hybrid DFT (HSE06) run on an O vacancy near the interface of orthorhombic HfO2(100) on amorphous SiO2, 4.4 Å into the amorphous SiO2 from interface 1, at a site bonded to 2 Si (remark: one site in one model; a metastable level; this method missed its lab check) finished: thermodynamic transition level (+1/0) with respect to the valence band maximum of orthorhombic HfO2 = 4.19 eV, (+1/0) transition level below the conduction band minimum of orthorhombic HfO2 = 1.85 eV, thermodynamic charge-state transition energy (+1/0) measured from the valence band top of amorphous SiO2 = 4.68 eV, trap level (+1/0) below EC of a-SiO2 = 2.80 eV